{"compound": "Cl7Ge2Li3", "space_group": "No. 2", "method": "r2SCAN+rVV10", "remark": "without LO-TO splitting", "highest zone-center phonon frequency [cm⁻¹]": 367}
{"compound": "Au2CuKS2", "space_group": "No. 11", "method": "r2SCAN", "remark": "without LO-TO splitting", "highest zone-center phonon frequency [cm⁻¹]": 405}
{"compound": "NiAsP", "space_group": "Cc", "method": "r2SCAN", "remark": "without LO-TO splitting", "highest zone-center phonon frequency [cm⁻¹]": 422}
{"compound": "NaO6UV", "space_group": "No. 63", "method": "r2SCAN+rVV10", "remark": "without LO-TO splitting", "highest zone-center phonon frequency [cm⁻¹]": 1035}
{"compound": "InKO2", "space_group": "No. 166", "method": "r2SCAN", "remark": "without LO-TO splitting", "highest zone-center phonon frequency [cm⁻¹]": 488}
{"compound": "BeKO4P", "space_group": "No. 33", "method": "r2SCAN+rVV10", "remark": "without LO-TO splitting", "highest zone-center phonon frequency [cm⁻¹]": 1216}
{"compound": "AlNaO4Si", "space_group": "No. 14", "method": "r2SCAN+rVV10", "remark": "without LO-TO splitting", "highest zone-center phonon frequency [cm⁻¹]": 1137}
{"compound": "LaO4Rb5", "space_group": "No. 59", "method": "r2SCAN", "remark": "without LO-TO splitting", "highest zone-center phonon frequency [cm⁻¹]": 498}
{"compound": "KNbO6W", "space_group": "No. 1", "method": "r2SCAN", "remark": "without LO-TO splitting", "highest zone-center phonon frequency [cm⁻¹]": 973}
{"compound": "HoO6Pb2Sb", "space_group": "No. 14", "method": "r2SCAN", "remark": "without LO-TO splitting", "highest zone-center phonon frequency [cm⁻¹]": 745}
{"compound": "ClLuO", "space_group": "No. 166", "method": "r2SCAN+D4", "remark": "without LO-TO splitting", "highest zone-center phonon frequency [cm⁻¹]": 507}
{"compound": "BeO6Pb2Te", "space_group": "No. 225", "method": "r2SCAN", "remark": "without LO-TO splitting", "highest zone-center phonon frequency [cm⁻¹]": 714}
{"compound": "Na3PO4", "space_group": "Pnma", "method": "r2SCAN", "remark": "without LO-TO splitting", "highest zone-center phonon frequency [cm⁻¹]": 1091}
{"compound": "GeHgTe5", "space_group": "No. 82", "method": "r2SCAN+rVV10", "remark": "without LO-TO splitting", "highest zone-center phonon frequency [cm⁻¹]": 218}
{"compound": "O6PbSrTe2", "space_group": "No. 6", "method": "r2SCAN", "remark": "without LO-TO splitting", "highest zone-center phonon frequency [cm⁻¹]": 741}
{"compound": "Na2Dy3O(BO3)3", "space_group": "Cm", "method": "r2SCAN", "remark": "without LO-TO splitting", "highest zone-center phonon frequency [cm⁻¹]": 1409}